Simulation summary

clean IrO₂(110), etch step CH3F(g) → CH3 (on 1 O) + F (on 1 Ir) (CH3F breaking its C-F bond), in-plane supercell area: 1.20 nm2
functional: r2SCAN+rVV10
remark: not checked against measurements
adsorption energy before reaction (negative if bound): -1.13 eV
reaction energy (from the separated reactants to the product): -2.49 eV

hydroxylated (101) surface of α-cristobalite SiO₂, 4.9 OH nm⁻², all single silanols, reaction O-Hf(NEtMe)3* + H → O-Hf(NEtMe)2(NMeCHMe)* + H2 (hydrogen abstraction by a radical; following O-H* + Hf(NEtMe)4 → O-Hf(NEtMe)3* + HNEtMe; the grafted Hf is bonded to one O and one OH of the surface), 1.63 nm² simulation cell
functional: HSE06-D3(BJ)//r2SCAN+rVV10
remark: not checked against measurements
adsorption energy before reaction (negative if bound): 0.03 eV
reaction energy (from the separated reactants to the separated products): -0.46 eV
reaction energy (from the separated reactants to the separated products, at the best site found): -0.57 eV
reaction energy (from the separated reactants to the adsorbed products, before desorption): -0.52 eV
desorption energy of the gaseous product: 0.07 eV

chlorine-passivated silicon (001) 2×1 surface with one buried Ge atom just under the reaction site, reaction SiH4(g) + Cl* → H* + SiH3Cl(g) (exchange with a surface group; the two bonds swap partners) at a surface Si atom, 2.36 nm² simulation cell
functional: ωB97M-V//r2SCAN+rVV10 with a CCSD(T) cluster correction
remark: not checked against measurements
adsorption energy before reaction (negative if bound): -0.15 eV
reaction energy (from the separated reactants to the separated products): -0.02 eV
reaction energy (from the separated reactants to the adsorbed products, before desorption): -0.07 eV

Ge(111) with one Cl on each top Ge atom, etch step (*Ge)3GeCl + Cl2(g) → (*Ge)2GeCl2 + *GeCl (Cl2 breaking the Ge-Ge back bond), in-plane supercell area: 1.25 nm2
functional: rev-vdW-DF2//r2SCAN+rVV10
remark: not checked against measurements
adsorption energy before reaction (negative if bound): -0.15 eV

(0001) face of beta-Si₃N₄ carrying 6.0 OH and 6.0 NH groups per square nanometer, etch step (*N)2SiF2 + H2O(g) → (*N)SiF2(OH) + *NH (H2O breaking the Si-N back bond; once the site has reacted with 1 HF; the site also has a dative bond to *NH2), lateral cell size: 1.50 nm²
functional: r2SCAN+rVV10
remark: not checked against measurements; the surface is metastable, as it has a lower form
adsorption energy before reaction (negative if bound): -0.85 eV
reaction energy (from the separated reactants to the product): -0.11 eV

hydroxylated beta-Ga₂O₃ (010) surface with 5.8 terminal and 5.8 bridging OH groups per square nanometre, reaction O-H* + SnMe4 → O-SnMe3* + CH4 (first ligand exchange), 1.37 nm² simulation cell
functional: HSE06-D3(BJ)//r2SCAN+rVV10
remark: not checked against measurements
adsorption energy before reaction (negative if bound): -0.64 eV
reaction energy (from the separated reactants to the separated products): -1.04 eV
reaction energy (from the separated reactants to the separated products, at the best site found): -1.18 eV
reaction energy (from the separated reactants to the adsorbed products, before desorption): -1.25 eV
desorption energy of the gaseous product: 0.21 eV

chlorine-passivated (2×1) reconstruction of the silicon (001) surface, outside the reaction site, reaction PH2C(CH3)3(g) → PHC(CH3)3* + H* (dissociative adsorption) at the two atoms of one dimer (bare Si and bare Si), 2.36 nm² simulation cell
functional: HSE06-D3(BJ)//r2SCAN+rVV10
remark: not checked against measurements
adsorption energy before reaction (negative if bound): -2.27 eV
reaction energy (from the separated reactants to the product): -2.45 eV

α-AlF3(01-12) at its sixfold site, ligand transfer F* + Zn(CH3)2 → CH3* + ZnF(CH3), which hands CH3 to a top Al atom (originally bonded to 6 F), 1.92 nm² cell
functional: HSE06-D3(BJ)//r2SCAN+rVV10
remark: not checked against measurements
adsorption energy before reaction (negative if bound): -1.07 eV
reaction energy (from the separated reactants to the separated products): 0.93 eV
reaction energy (from the separated reactants to the adsorbed products, before desorption): 0.52 eV
desorption energy of the gaseous product: 0.41 eV

wurtzite ZnO(0001) with a bridging hydroxyl coverage of 5.6 OH/nm², reaction O-H* + WF6 → O-WF5* + HF (first ligand exchange), 1.08 nm² simulation cell
functional: HSE06-D3(BJ)//r2SCAN+rVV10
remark: not checked against measurements; a more strongly bound state lies off this path; other bonds change too; the polar slab has an unscreened field
adsorption energy before reaction (negative if bound): -3.02 eV

clean TiN(100), reaction Si2Cl6 → SiCl3* + SiCl3* (dissociative adsorption; SiCl3 = trichlorosilyl), 1.16 nm² simulation cell
functional: RPBE//r2SCAN+rVV10
remark: not checked against measurements
adsorption energy before reaction (negative if bound): -0.46 eV
reaction energy (from the separated reactants to the product): -0.45 eV
reaction energy (from the separated reactants to the product, at the best site found): -1.27 eV

H-terminated 4H-SiC(0001) with bilayer steps, reaction H(g) + H* → H2(g) (abstraction by a radical) at a surface C atom at a step's edge, 2.62 nm² simulation cell
functional: HSE06-D3(BJ)//r2SCAN+rVV10
remark: not checked against measurements
adsorption energy before reaction (negative if bound): -0.04 eV
reaction energy (from the separated reactants to the separated products): -0.04 eV
reaction energy (from the separated reactants to the adsorbed products, before desorption): -0.12 eV
desorption energy of the gaseous product: 0.08 eV

clean α-Al₂O₃(0001) surface, ligand transfer O* + BBr3 → O-BBr2* + Br*, which hands Br to a top Al atom (originally bonded to 3 O), in-plane supercell area: 1.37 nm2
functional: HSE06-D3(BJ)//r2SCAN+rVV10
remark: not checked against measurements
adsorption energy before reaction (negative if bound): -2.61 eV
reaction energy (from the separated reactants to the product): -3.47 eV